Computed values

| Formula | System | Theory | Remark | Result |
|---|---|---|---|---|
| N on O's site near the interface of amorphous Al2O3 on amorphous InGaZn4O7 | 0.0 Å into the amorphous Al2O3 from interface 1, at a site bonded to 2 Al + 2 Zn | r2SCAN | one site in one model; a metastable level in HSE06; the glass itself may hold the carrier; includes a wider rearrangement of the stack; the same calculation in HSE06 missed its lab check | (+2/-1) charge transition level above the a-InGaZn$_4$O$_7$ VBM 0.68 eV |
| Cu interstitial near the amorphous HfO$_2$/amorphous InGaZn$_4$O$_7$ interface | d = 1.7 Å into a-InGaZn$_4$O$_7$ (interface 2), coordination 4 O for charge +3 and 3 O + 2 Zn for charge +1 | r2SCAN | one site in one model; the glass itself may hold the carrier; includes a wider rearrangement of the stack; the defect moves or rebonds away from this site; its depth differs with its charge | (+3/+2) charge transition level above the a-InGaZn$_4$O$_7$ VBM 0.27 eV |